crystal, symmetry, case, method, remark, result
"surface reaction SiIN(C(CH3)(NCH3))(CH3)(ads) → Me-amd(ads) + SiI(ads) on RhSi(011) (MnP structure, Si termination, b < a < c)", -, "Me-amd: N,N'-dimethylacetamidinate", harmonic transition-state theory on r2SCAN+rVV10//rev-vdW-DF2, the same calculation in rev-vdW-DF2 missed its lab check on barriers; a lower minimum than the products' lies just after the saddle, "log10 of the reverse rate coefficient in s⁻¹ per surface site at 300 °C, for unit coverages of the reacting species 10.5"
gas-phase dissociative ionization e⁻ + FeCp → Fe + Cp⁺ + 2 e⁻, -, -, PBE0-D3(BJ)//ωB97X-D3(BJ), not checked against measurements; a ground state's spin is unsure, thermochemical onset at 0 K 10.92 eV
Ru(0001) (clean surface), -, "N atom (bonded to 3 Ru of the surface) of adsorbed atomic N, coverage = 0.99/nm2", PBEsol ΔSCF on r2SCAN+rVV10 geometries, not checked against measurements, "N 1s CLS relative to N coordinated to 3 H in an isolated NH3 molecule, with the pre-adsorption surface work function added -3.05 eV"
Ge (Fd-3m) doped with 0.463 at.% substitutional Bi (2.0×10²⁰ cm⁻³), -, "periodic charge-neutral doping, pristine r2SCAN lattice constants, SOC not included, using the L-valley conduction band edge", TASK on r2SCAN geometries, not checked against measurements, ratio of free-electron concentration to dopant concentration 1
PdNiAs, P-62m, crystal structure from r2SCAN, HSE, -, "ρ₀λ product along a (constant mean free path approximation) 15.5 ×10⁻¹⁶ Ω m²; c-axis ρ₀λ figure of merit in the constant-mean-free-path approximation 12.3 ×10⁻¹⁶ Ω m²; ρ·λ (constant-MFP model, with ρ taken as 3/Tr σ) 14.2 ×10⁻¹⁶ Ω m²"
the gas-phase dissociative ionization e⁻ + OsCl4 → OsCl3⁺ + Cl + 2 e⁻, -, -, r2SCAN-D4//ωB97X-D3(BJ), not checked against measurements; a ground state's spin is unsure, thermochemical onset at 0 K 11.59 eV
OH-terminated α-cristobalite SiO2(101) bearing 4.9 single Si–OH groups per square nanometer, -, "surface O atom (bonded to Si, and to W of the adsorbate; 0.4 Å below the adsorbate-free surface's top heavy atom) beside the adsorbed product of the step O-H* + WCl5 → O-WCl4* + HCl, coverage = 0.61/nm2", r2SCAN+rVV10, the product may have lower forms, interatomic distance between bonded O and Si atoms 1.67 Å; substrate–adsorbate bond distance d(O–W) 1.80 Å
bare Co(0001) slab, -, "WF6 adsorbed, 0.84 nm² supercell, gas pressure 10 Pa", transition-state theory on rev-vdW-DF2//r2SCAN+rVV10, this method missed its lab check on desorption, "log10 θeq of the intact molecule at 250 °C, neglecting reactions -11.9"
unimolecular decomposition of ZnH(SH)(g) to Zn(SH)(g) and H(g), -, -, r2SCAN-D4//ωB97X-D3(BJ), not checked against measurements, bond dissociation energy D_0 3.27 eV
NH2 on Si-terminated t-WSi2(112), -, cell cross-section 1.24 nm^2, rev-vdW-DF2, not checked against measurements, "average formation energy per adsorbate with respect to NH3 and H2 gases, 0.8 adsorbates/nm² -1.07 eV"
isolated ZnO(0001) slab of 2 cation planes built from the P6_3mc wurtzite phase, -, "2×2 cell, with 1 × (O²⁻ added on the positive face and O²⁻ taken off on the negative face) per 36 Å² cell, faces named by its polarization as cut", r2SCAN+rVV10, "not checked against measurements; the film left that phase as it relaxed, and what it became depends on the search; the phase may yet survive in DFT", average bond length d_avg in cation layer 1 counted from the face on the positive side of the polarization 1.899 Å; average bond length d_avg in cation layer 2 counted from the face on the positive side of the polarization 1.899 Å
gaseous tetrakis(dimethylamido)molybdenum (Mo(NMe2)4), -, "N atom (bonded to 2 C and Mo; one of 4 alike), isolated, in vacuum", RPBE ΔSCF on r2SCAN+rVV10 geometries, "its lab check passed, but lacked some of these elements", N 1s XPS binding energy on the vacuum scale with single-line experimental calibration 403.03 eV; N 1s chemical shift referenced to the nitrogen atom bonded to 3 H in the free NH3 molecule -2.49 eV
diamond cubic Si, Fd-3m, "substitutional oxygen dopant (O_Si), lowest formation energy configuration for each q", r²SCAN, -, "minimum eigenvalue of the elastic dipole tensor P(q = +1), electron chemical potential at the VBM (positive for a defect that expands the host) -11.2 eV; middle principal elastic dipole moment at charge +1, Fermi level at VBM (sign convention: positive expands the crystal) -0.8 eV; highest principal component of the elastic dipole tensor, P_max (charge state +1, Fermi level at the valence band maximum, positive for expansion of the host) 3.2 eV"
zinc-blende GaAs, F-43m, "Sb on Ga's site, neutral", HSE, "rough, as its electronic state depends on the k-points; the force constants are rough", Sb–As bond-stretching force constant (4 nearest As neighbours) 5.0 eV/Å²
isolated neutral K–K atom pair, -, lowest-energy electronic solution found, scalar-relativistic r2SCAN, -, energy of the highest occupied orbital at an internuclear distance of 1.8 Å -2.87 eV; energy of the highest occupied orbital at an internuclear distance of 2 Å -2.88 eV; energy of the highest occupied orbital at an internuclear distance of 2.2 Å -2.88 eV; energy of the highest occupied orbital at an internuclear distance of 2.4 Å -2.86 eV; energy of the highest occupied orbital at an internuclear distance of 2.6 Å -2.83 eV; energy of the highest occupied orbital at an internuclear distance of 2.8 Å -2.79 eV
surface reaction IrCl(CO)3(ads) + AlH2(ads) → Ir(CO)3(ads) + AlH2Cl(ads) on Al/Ir-terminated IrAl(110), -, -, r2SCAN+rVV10//rev-vdW-DF2, this method puts whole depositions too far uphill; a bond is so stretched that an adsorbate may be little more than its pieces, reaction energy with each species adsorbed separately -1.53 eV
amorphous InZnO_x (In/Zn = 1/2), -, "In atom (bonded to 6 O at 2.10 to 2.40 Å), pristine, quenched model 2", HSE06 on r2SCAN geometries, "such values missed their lab check, which had only other elements; a learned potential made the glass", quadrupole coupling constant C_Q of ¹¹⁵In -233 MHz
β-Si3N4(0001) surface with 6.0 NH2 and 6.0 NH groups per nm², -, "surface N atom (bonded to 2 H and 2 Si; donating 2 H bonds to N; 1.4 Å below the adsorbate-free surface's top heavy atom) beside the adsorbed product of the step N-WF5* + NH3 → N-WF4(NH2)* + HF (earlier: WF6 binds at N-H and loses F as HF), coverage = 0.67/nm2", HSE06 ΔSCF on r2SCAN+rVV10 geometries, "its lab check passed, but had no case like this; the product may have lower forms", N 1s XPS peak position on a binding-energy scale zeroed at the adsorbate-free surface's vacuum level and calibrated with one measured line 403.17 eV; XPS chemical shift of N 1s from the substrate component 2.73 eV
the gas-phase reaction ZnMeI → ZnMe + I, -, -, ωB97M(2)//PBE0-D3(BJ), -, bond dissociation energy at 298 K (as an enthalpy) 341.4 kJ/mol
isolated Ni atom on a suspended pristine 1T-HfSe2 monolayer, -, at the first-order saddle point of the penetration path, r2SCAN+rVV10, -, atom-to-midplane distance of the sheet 0.15 Å; QTAIM charge of Ni -0.25 e; site-projected moment of Ni (Hirshfeld scheme) 0.00 μ_B; net spin magnetization 0 μ_B; shortest Ni–Se interatomic distance 2.18 Å; shortest Ni–Hf interatomic distance 2.41 Å
amorphous Ga2O3, -, "O atom (neighbours Ga at 1.86 Å (which has 4 O), Ga at 1.87 Å (3 O), Ga at 1.91 Å (4 O); 3.36 Å from the defect) at an O vacancy holding one H (charge 0; as H on metal; the missing O was bonded to 3 Ga; nearest metals Ga at 1.7 Å, Ga at 2.0 Å, Ga at 2.2 Å, Ga at 3.0 Å and Ga at 3.4 Å)", HSE06 on r2SCAN geometries, a learned potential made the glass; this form is never the stable one in HSE06, s-orbital spin population in the atom's PAW sphere 0.008 electrons; p-orbital spin population in the atom's PAW sphere 0.057 electrons
cleavage of one H atom from adsorbed CH3NH2 to form CH2NH2* and H* on the Sc/Si termination of ScSi(010) (axes chosen so that c < a < b), -, -, harmonic transition-state theory on optB88-vdW//rev-vdW-DF2, the same calculation in rev-vdW-DF2 missed its lab check on barriers, "log10 of the reverse rate coefficient in s⁻¹ per surface site at 300 °C, for unit coverages of the reacting species 2.1; log10 of the reaction probability per incident gas molecule at 300 °C -3.1"
wurtzite-type AlN containing 4.17 at.% substitutional arsenic on an anion basis, -, "Al48N46As2 supercell, cell shape and volume relaxed to zero stress", HSE, -, piezoelectrically stiffened longitudinal sound velocity along the c axis 10.86 km/s
"Ru-site Al at a CsCl-type RuAl asymmetrical GB (Σ75, (3 -4 0)/(2 -11 10), 52.2°)", -, "antisite coverage 3.0 atoms/nm², most stable arrangement identified", LAK + Landauer transport, the same calculation in r2SCAN missed its lab check on pure metals' clean boundaries, RA 2.18 fΩ m²; mean electron reflection probability for incidence from the (3 -4 0) grain 74.7 %; mean electron reflection probability for incidence from the (2 -11 10) grain 74.8 %; area-normalized Landauer conductance 0.3427 ×10¹⁵ S/m²
gas-phase reaction MoOF4 + H2 → Mo(O)HF3 + HF, -, -, ωB97M-V//PBE0-D3(BJ), not checked against measurements, 298 K reaction enthalpy 100.7 kJ/mol; G(products) − G(reactants) at 298 K and 1 bar 89 kJ/mol; G(products) − G(reactants) at 500 K and 1 bar 82 kJ/mol; G(products) − G(reactants) at 700 K and 1 bar 75 kJ/mol
bare TiN(100) surface, -, "inhibitor layer of hexamethyldisilazane (bound by SiMe3(NHSiMe3) → Si2C6H18N* + ½ H2), simulation cell cross-section 1.78 nm²", rev-vdW-DF2//r2SCAN+rVV10, r2SCAN+rVV10 missed its lab check on layers' densities and losses; its electronic state is in doubt, "saturation coverage, until sites run out or further molecules gain over 0.5 eV less than the first 1.7 molecules per nm²"
AP-stacked bilayer PtSe2 along the sliding path from AbC AcB to AbC BaC, -, "biaxial strain of -4%, stacking sequence read from the bottom up, capital letters denote anions", r2SCAN+rVV10, this method missed its lab check, "domain wall (DW) width (shear type, Frenkel-Kontorova estimate) 3.43 nm"
gaseous SrF, -, name: strontium monofluoride, ωB97M-V//ωB97X-D3(BJ), -, "ΔE_relax (cation, neutral geometry → cation geometry) -0.08 eV; anion relaxation energy (E_relaxed − E_neutral geometry) -0.01 eV"
rhombohedral MoS2, -, "nitrogen on the sulfur site (N_S), 3a site, CN = 3 (Mo), d_avg = 2.40 Å", DD-RSH-CAM, this method missed its lab check, highest stable charge q 0.00 e; lowest charge state that is stable -1 e
the aqueous cleavage of the Si-Cl bond of Si(OSiH3)2(OH)-Cl (a cluster model of SiO2 with leftover Cl) by HF, -, "3 further explicit waters, etchant at 1 mol/L, associative path", LC-ωPBE-D3(BJ)/SMD//B3LYP-D4, this method missed its lab check, "complexation free energy at 25 °C (reactant complex minus separated reactants) 21.7 kJ/mol; first transition-state Gibbs energy referenced to infinitely separated reactants (silicon–fluorine bond formation and 2 hydrogen transfers, 25 °C) 48.4 kJ/mol; G_rel of the intermediate (adduct, 25 °C, separated reactants as reference) 32.6 kJ/mol; G(product complex) − G(separated reactants) at 25 °C -15.8 kJ/mol"
monolayer SnS2 supported by a polar CuInP2Se6 monolayer, -, "√3×√3 on 1×1 cells, rotated by 30°, the polar layer strained to fit, as the polar layer's dipole switches from away from SnS2 to toward it", HSE06-D3(BJ) on r2SCAN+rVV10 geometries, "not checked against measurements; probably too large, from the D3 term", energy change per unit area -2.07 meV Å⁻²
bare W(110) slab, -, "reaction HfCp(OMe)3 → C8H13HfO3* + H* (by C-H scission; HfCp(OMe)3 = (cyclopentadienyl)trimethoxohafnium) at a full inhibitor layer of bis(dimethylamino)dimethylsilane (bound by SiMe2(NMe2)2 → SiC4H12N* + C2H6N*; 1.3 per nm²), 1.48 nm² supercell, gas pressure 10 Pa", transition-state theory on rev-vdW-DF2//r2SCAN+rVV10, not checked against measurements; assumes that the H is carried off; with estimated vibrations, "log10 of the net rate per site in s⁻¹ at 150 °C, ignoring competing reactions -15.7; log10 of the net rate per site in s⁻¹ at 250 °C, ignoring competing reactions -14.2; log10 of the net rate per site in s⁻¹ at 350 °C, ignoring competing reactions -13.1"